Simulation summary

| formula | symmetry | theory | result |
|---|---|---|---|
| Pd6PtSn12 | R-3 | r2SCAN | nearest neighbours (Pd–Sn) 2.68 Å; nearest neighbours (Pt–Sn) 2.68 Å |
| rock-salt CeSb | - | r²SCAN+rVV10 | interband ε2 (3 eV) 11; interband ε2 (5 eV) 9.4 |